{"formula": "Ba6PtS5", "sg": "C2/m", "case": "at 300 K", "xc": "r²SCAN+rVV10", "lattice thermal conductivity κL in the a direction [W m⁻¹ K⁻¹]": 3.5, "b-direction phonon thermal conductivity kph [W m⁻¹ K⁻¹]": 3.3, "lattice part of the thermal conductivity along c [W m⁻¹ K⁻¹]": 3.7}
{"formula": "Sr3InRhO6", "sg": "R-3c", "case": "evaluated at temperature T = 600 K", "xc": "r2SCAN", "κ_lat [W m⁻¹ K⁻¹]": 2.9, "isotopically pure lattice thermal conductivity [W m⁻¹ K⁻¹]": 2.9, "phonon thermal conductivity for a grain size of 100 nm [W m⁻¹ K⁻¹]": 2.4, "lattice heat diffusivity [mm²/s]": 1.0, "CV [MJ/(m³ K)]": 2.83, "Cv-weighted anharmonic phonon linewidth as % of frequency": 4.1}
{"formula": "Li2SrSiO4 (lithium strontium orthosilicate)", "sg": "P3_121", "case": "evaluated at temperature T = 300 K", "xc": "r2SCAN", "lattice thermal conductivity κL in the a direction [W m⁻¹ K⁻¹]": 3.9, "b-direction phonon thermal conductivity kph [W m⁻¹ K⁻¹]": 3.9, "lattice part of the thermal conductivity along c [W m⁻¹ K⁻¹]": 3.9}
{"formula": "La15GdO24", "sg": "C2", "case": "at 600 K", "xc": "r2SCAN", "lattice thermal conductivity κL in the a direction [W m⁻¹ K⁻¹]": 3.1, "b-direction phonon thermal conductivity kph [W m⁻¹ K⁻¹]": 3.2, "lattice part of the thermal conductivity along c [W m⁻¹ K⁻¹]": 3.2}